First-principles data

Calculations on Ti2NbCo3 (space group Imma) with LDA yield a D(E) averaged from about 0.4 eV below to about 0.4 eV above E_F of 0.867 states/eV per atom.